G0W0@ωB97X-D3(BJ)//ωB97X-D3(BJ) gives gaseous InCl2(NEtMe) (name: dichloro(ethylmethylamido)indium) (remark: not checked against measurements) a binding energy of occupied level 20, counted from the highest, with levels of like energy grouped of 25.5 eV, a binding energy of occupied level 21, counted from the highest, with levels of like energy grouped of 25.8 eV, a binding energy of occupied level 22, counted from the highest, with levels of like energy grouped of 25.9 eV and a binding energy of occupied level 23, counted from the highest, with levels of like energy grouped of 28.0 eV.
G0W0@ωB97X-D3(BJ)//ωB97X-D3(BJ) gives gaseous ZnCp2 (name: bis(cyclopentadienyl)zinc) (remark: not checked against measurements) a binding energy of occupied level 20, counted from the highest, with levels of like energy grouped of 26.1 eV and a binding energy of occupied level 21, counted from the highest, with levels of like energy grouped of 27.1 eV.